Computed values

We ran a search for hops corrected in HSE06 (with a learned potential, which alone relaxed some or all structures) on WMnO₄ (Cmcm, no. 63) (ion: H, by: interstitial, directions: 1) and found that its E_m (H_i, lowest-barrier path, HSE06) is 0.06 eV.
We ran a search for hops corrected in HSE06 (with a learned potential, which alone relaxed some or all structures) on RbPaO3 (Pm-3m) (ion: H, by: interstitial, directions: 1) and found that its E_m (H_i, lowest-barrier path, HSE06) is 0.57 eV.